Computed values

Compound  Symmetry  Theory  Heat of formation [eV atom⁻¹]  experimental value
CoFe3O6  Cm, no. 8  r2SCAN+U  -1.52  -
Na3ZnO(PO4)  P21  DFT (r2SCAN)  -2.15  -
Ge3La4  I-43d, no. 220  DFT (PBE)  -0.83  -
zinc germanium nitride  I-42d, no. 122  HSEsol  -0.35  -
LuNi2Al3  P6/mmm  DFT (r2SCAN)  -0.68  -
GaLiS4Si  I-4, no. 82  HSEsol  -0.98  -
BFNaO4P  Cc, no. 9  DFT (r2SCAN)  -2.60  -
Hf2Ir2Sn  P4/mbm, no. 127  DFT (PBE)  -0.76  -
Cs2Cd3S4  Ibam  DFT (r2SCAN)  -1.06  -
BPt8Rh  R3m, no. 160  DFT (r2SCAN)  -0.08  -
high-temperature trivanadium pentoxide  C2/c, no. 15  DFT (r2SCAN)  -2.69  V3O5 (P2/c): formation enthalpy -462 kcal/mol (298 K)
Sc3Al8Si  P4/mmm  DFT (PBE)  -0.42  -